Simulation summary

According to r²SCAN, Ni$_2$Zn (P-3m1, #164) has a magnetisation μ$_{0M}$ of 0.048 T and a spin polarisation at the Fermi level of -7 %.
According to r²SCAN+rVV10, Ba$_2$IrS (P2$_1$/m, #11) has an interband contribution to ε$_2$ at 3 eV of 5.9 and an interband contribution to ε$_2$ at 5 eV of 5.6.
At the r²SCAN level, TaRh$_2$Cu (Fm-3m, #225) shows an unscreened intraband plasma energy of 3.57 eV, a position of the lowest plasmon resonance of 14.35 eV, a solar absorptance α$_s$ (opaque) of 43 %, a T$_{vis}$ of a 10 nm film of 23 % and an avg. Im ε$_{inter}$ for λ from 800 to 2500 nm of 43.
According to r²SCAN+rVV10, CaBi (C2/m) has a shortest Bi–Bi distance of 3.17 Å and a closest Ca–Bi contact distance of 3.22 Å.
According to r²SCAN, HfZrSi2 (Pmc21) has a reflectance (λ = 450 nm) of 43 %, a reflectance (λ = 550 nm) of 48 %, a reflectance (λ = 633 nm) of 53 % and a reflectance (λ = 650 nm) of 53 %.
According to r²SCAN+rVV10, LiPbYCl$_6$ (P-31c, #163) has an electric field gradient V$_{zz}$ at Y of 0.98 ×10²¹ V/m², a (V$_{xx}$ − V$_{yy}$)/V$_{zz}$ at the Y site of 0.00, an electric field gradient V$_{zz}$ at Cl of 5.83 ×10²¹ V/m², a (V$_{xx}$ − V$_{yy}$)/V$_{zz}$ at the Cl site of 0.78, an unsigned quadrupole coupling constant (QCC) of Cl of 11.5 MHz and a highest Cl NQR frequency of 6.32 MHz.
At the r²SCAN level, Ti$_5$Ru$_6$As (Immm, #71) shows a 400–700 nm absorption cross section per volume of a sphere in water in the small-particle limit of 6.5 μm²/μm³ and a 700–1350 nm absorption cross section per volume of a sphere in water in the small-particle limit of 1.8 μm²/μm³.
At the r²SCAN+rVV10 level, Cs3Cu2Cl7 (Ccce) shows a closest Cu–Cl contact distance of 2.24 Å and a closest Cs–Cl contact distance of 3.46 Å.
At the r²SCAN level, NiCu$_3$Ga (Cmcm, #63) shows a plasma frequency ω$_p$ of 5.94 eV, a root-mean-square Fermi velocity of 6.68 ×10⁵ m/s, a figure of merit ρ$_{0λ}$ of 9.62 ×10⁻¹⁶ Ω m², a min. plasma freq. of 5.26 eV, a largest principal plasma frequency of 6.51 eV and a ρλ product along the best axis of 7.86 ×10⁻¹⁶ Ω m².
According to r²SCAN, Mg$_2$NiRh (Fm-3m, #225) has a real permittivity ε′ at 633 nm of -8.8 and an imaginary part of the relative permittivity at 633 nm of 16.
According to r²SCAN, TaNb4Rh5 (P4/mmm) has a real permittivity ε′ at 633 nm of 3.9 and an imaginary part of the relative permittivity at 633 nm of 36.
At the r²SCAN level, Mg$_4$Rh$_2$Ag$_3$ (P-3m1, #164) shows a C11 of 168 GPa, a C12 of 72.2 GPa, a C13 of 54.5 GPa, a C33 of 172 GPa, a C44 of 37.9 GPa and a C14 of -23.0 GPa.
At the r²SCAN+rVV10 level, Ca$_2$RhGa (R3m, #160) shows an interband contribution to ε$_2$ at 3 eV of 5.1 and an interband contribution to ε$_2$ at 5 eV of 2.7.
At the r²SCAN+rVV10 level, Na$_2$CeSbTe$_4$ (P2/m, #10) shows an effective mass of electrons of 0.30 m_0.
At the r²SCAN level, TiV$_5$C$_4$ (C2/m, #12) shows a plasma frequency ω$_p$ of 2.71 eV, a root-mean-square Fermi velocity of 2.39 ×10⁵ m/s, a figure of merit ρ$_{0λ}$ of 17.8 ×10⁻¹⁶ Ω m², a min. plasma freq. of 2.26 eV, a largest principal plasma frequency of 2.99 eV and a ρλ product along the best axis of 15.9 ×10⁻¹⁶ Ω m².
At the r²SCAN level, Ba$_2$Ir$_2$Zn$_3$Ga (Cm, #8) shows a N(E$_F$) with SOC of 0.62 per eV per atom.